DFT results

We ran r2SCAN+rVV10 on a C atom (in a molecule with no bond to the surface; bonded to H and 2 C; one of 5 alike) of intact adsorbed SiPh(OMe)3 on (101)-oriented α-cristobalite SiO$_{2}$ with a single-silanol surface concentration of 4.9 × 10¹⁴ cm⁻² (0.61 nm⁻² coverage) and found that its C–H bond length is 1.08 Å, its bond distance R(C–C) is 1.39 Å and its height h above the top non-H atom of the adsorbate-free slab is 6.6 Å.